Simulation summary

α-cristobalite SiO2(101) with 4.9 single silanols per nm², reaction Mg-O-H* + LaCp3 → Mg-O-La(C5H5)2* + CpH (next cycle's ligand exchange; following O-H* + MgCp2 → O-Mg(C5H5)* + CpH and then O-Mg(C5H5)* + H2O → O-Mg(OH)* + CpH; the grafted Mg is bonded to two O and one OH of the surface), 1.63 nm² cell by HSE06-D3(BJ)//r2SCAN+rVV10 (remark: r2SCAN+rVV10 missed its lab check on barriers; the reference surface relaxed to a lower form; the starting fragment isn't quite the equation's) → Ea (from the adsorbed state) 0.56 eV, relative energy of the TS (separated reactants = 0) -0.87 eV, reverse barrier from the adsorbed products 0.64 eV, overall activation energy (maximum energy increase from any state to any later state, including desorption) 0.56 eV